First-principles data

orthorhombic SrCu2GeSe4 (Ama2), Ge vacancy (V(Ge))
functional: r²SCAN with HSE06 band edges
remark: further charges may be stable
no. of unpaired e⁻ (charge +2): 0.00
no. of unpaired e⁻ (charge -2): 0.00
no. of unpaired e⁻ (charge -3): 1

wadsleyite (Mg2SiO4) (Imma), Li replacing Mg (Li(Mg)), on the 4a site, fractional coordinates 0, 0, 0
functional: r²SCAN with HSE06 band edges
remark: further charges may be stable
no. of unpaired e⁻ (charge 0): 1
no. of unpaired e⁻ (charge -1): 0.00